Simulation summary

DFT-r2SCAN gives Cr<sub>4</sub>SbSe<sub>8</sub> (R-3m) a N(E) within ~0.4 eV of E<sub>F</sub> of 0.348 states/eV per atom, a DOS spin polarization near E<sub>F</sub> of 76.38 % and a maximum atom-resolved spin moment of 3.262 μ_B.
DFT-PBEsol gives vanadium substituting for Ta in ordered Ta<sub>0.25</sub>Nb<sub>0.75</sub>W<sub>0.75</sub>Mo<sub>0.25</sub> (R3m) (1 in 4) a N(E) within ~0.4 eV of E<sub>F</sub> of 0.705 states/eV per atom.
DFT-HSE06 gives Zr substituting for Hf (9-fold site) in Hf3Ni2Ge3 (Cmcm) (16.7% Zr) a N(E) within ~0.4 eV of E<sub>F</sub> of 0.368 states/eV per atom.
DFT-PBEsol gives Cu substituting for Mo in Mo3Al2C (P4132) (1 in 12) a N(E) within ~0.4 eV of E<sub>F</sub> of 0.559 states/eV per atom.
DFT-r2SCAN predicts that a neutral Si-site vacancy (next to 1 Ge, 4 Mo, 4 Si and 1 W) in ordered W<sub>0.5</sub>Mo<sub>0.5</sub>Ge<sub>0.5</sub>Si<sub>1.5</sub> (P4/mmm) (48-atom cell) has a N(E) within ~0.4 eV of E<sub>F</sub> of 0.247 states/eV per atom.
r2SCAN+D3(BJ) gives a substitutional Y dopant in alpha-elemental tin (1 in 32) (remark: doubtful) a N(E) within ~0.4 eV of E<sub>F</sub> of 0.208 states/eV per atom.
DFT-HSE06 predicts that MoPdSe<sub>4</sub> (P2<sub>1</sub>/c) (remark: doubtful: a missing or small moment may come from starting with too little spin, or none) has a N(E) within ~0.4 eV of E<sub>F</sub> of 0.434 states/eV per atom.
DFT-r2SCAN predicts that Ga substituting for Al (site 1 of 6) in RhCu<sub>3</sub>Al<sub>6</sub> (P3m1) (1 in 18) has a N(E) within ~0.4 eV of E<sub>F</sub> of 0.179 states/eV per atom.
r2SCAN+SOC gives TaMo<sub>7</sub>Ga<sub>4</sub>C<sub>4</sub> (P-6m2) (middle pair) a N(E) within ~0.4 eV of E<sub>F</sub> of 0.550 states/eV per atom.
DFT-HSE06 predicts that pyrochlore iridate Y<sub>2</sub>Ir<sub>2</sub>O<sub>7</sub> has a N(E) within ~0.4 eV of E<sub>F</sub> of 0.342 states/eV per atom.
DFT-r2SCAN gives a neutral O vacancy (site 3 of 3) in Sc5CO5 (C2/m) (33-atom cell) a N(E) within ~0.4 eV of E<sub>F</sub> of 0.201 states/eV per atom.
DFT-PBEsol predicts that MnFe<sub>2</sub>PtNi<sub>12</sub> (I4/mmm) has a N(E) within ~0.4 eV of E<sub>F</sub> of 1.032 states/eV per atom, a DOS spin polarization near E<sub>F</sub> of -37.12 % and a maximum atom-resolved spin moment of 3.376 μ_B.